First-principles data

We ran DFT (PBE) on vanadium pentasulfide (V2S5) (I4/mmm) and found that its heat of formation is -0.34 eV per atom. We ran SevenNet-0 (machine-learned potential) on Ga4AlNAs4 (R3m) and found that its c11 is 66.94 GPa, its c12 is 93.52 GPa, its c13 is 38.30 GPa, its c33 is 106.7 GPa and its c44 is 22.08 GPa. When a sheet of InGaSe2 is calculated with HSE03, the calculated E_g is 2.05 eV. We ran PBE0@PBE on phenacite-type germanium nitride and found that its calculated E_g is 4.37 eV. We ran DFT (PBE) on PbSi3C2Ge2 (Cm) and found that its atomic volume is 18.9 A^3/atom. When zinc sulphide (ZnS) (P63mc) (+1.6% (11-20) biaxial strain) is calculated with vdW-DF-C09, the harmonic mean of the directional hole effective masses is 0.524 m_e. Experimentally, unstrained ZnS (phase not stated) has a hole mass of 0.58 m_e (300 K, zincblende and wurtzite not distinguished). We ran DFT (PBEsol) on perovskite TaSrNO2 (-2.4% (001) biaxial strain) and found that its relative change in the (001) interplanar spacing is 1.207 %. When Ga2InSb3 (Imm2) is calculated with r2SCAN meta-GGA, the unit-cell edge length a is 4.431 Å, the unit-cell parameter b is 13.30 Å, the c-axis length is 6.287 Å, the D_calc is 5.551 g/cm3 and the average distance from each atom to its closest neighbor is 2.684 Å. We ran vdW-DF-cx on WTiO5 (I4mm) (pressurized to 16 GPa) and found that its atomic volume is 15.0 A^3/atom. We ran PET-OMat-S (machine-learned potential) on FeLi2O3 (C2/m) (-1% (001) biaxial strain) and found that its atomic volume is 8.8 A^3/atom. When MgZn2O3 (Cm) (+2% uniaxial strain along [010]) is calculated with DFT (PBE), the electron band mass is 0.22 m_e. When selenium (Se) (Pbam) (pressurized to 1 GPa) is calculated with DFT (PBE), the D(E) averaged from about 0.2 eV below to about 0.2 eV above E_F is 0.488 states/eV per atom and the Fermi-surface average of v_F is 9.163 10⁵ m/s.